Calculated properties

| compound | symmetry | system | theory | result |
|---|---|---|---|---|
| ReMoSe3S | - | isolated sheet | PBE+SOC | density of states within about 0.2 eV of the Fermi level 0.458 states/eV per atom |
| Sr2RhO4 | I4/mmm | at 5 GPa | PBEsol | net magnetic moment 0.13 μB/atom |